At the GGA-PBE level, a neutral C vacancy (next to 1 Hf, 2 Mo and 3 Ti) in Ti$_2$HfMoC$_4$ (No. 10) (32-atom cell) shows a DOS within ~0.4 eV of E$_F$ of 0.315 states/eV per atom.

According to optB88-vdW, substitutional Ga on the W site in NbWS$_2$Te$_2$ (No. 187) (1 in 4) has a DOS within ~0.4 eV of E$_F$ of 0.458 states/eV per atom.

At the GGA-PBE level, LiNbSO (No. 25) shows a DOS within ~0.4 eV of E$_F$ of 0.355 states/eV per atom.

According to r2SCAN+rVV10, WSTe (Pm) has a DOS within ~0.4 eV of E$_F$ of 0.256 states/eV per atom.

According to PBE+D3(BJ), substitutional P on the Se site (site 3 of 3) in Hf$_2$Se$_3$Te (No. 156) (1 in 12) has a DOS within ~0.4 eV of E$_F$ of 0.218 states/eV per atom.

According to r2SCAN+D3(BJ), La$_2$Pt$_3$AuSi$_4$ (No. 5) has a DOS within ~0.4 eV of E$_F$ of 0.371 states/eV per atom.

According to GGA-PBEsol, Co substituting for Ti in Ti3Fe5 (Im-3m) (16.7% Co) has a DOS within ~0.4 eV of E$_F$ of 0.689 states/eV per atom, a spin polarization P close to the Fermi level of -13.07 %, a total magnetic moment per cell of 15.31 μB and a largest on-site spin moment of 2.434 μB.

At the DFT-LDA level, substitutional W on the Zr site in ZrCl$_3$ (No. 193) (1 in 6) shows a DOS within ~0.4 eV of E$_F$ of 0.409 states/eV per atom.

According to GGA-PBE, a neutral Pd vacancy in PdIn (No. 123) (under +1% of biaxial strain in the (001) plane, 32-atom cell) has a DOS within ~0.4 eV of E$_F$ of 0.395 states/eV per atom.

According to GGA-PBEsol, substitutional Cu on the Au site in Mg$_5$Au (No. 155) (1 in 4) (remark: doubtful) has a DOS within ~0.4 eV of E$_F$ of 0.346 states/eV per atom.

At the rev-vdW-DF2 level, WN (No. 156) (under +1% of biaxial strain in the (0001) plane) shows a DOS within ~0.4 eV of E$_F$ of 0.511 states/eV per atom.

According to DFT-LDA, a neutral Zr vacancy in Zr$_3$CN (No. 161) (30-atom cell) has a DOS within ~0.4 eV of E$_F$ of 0.609 states/eV per atom.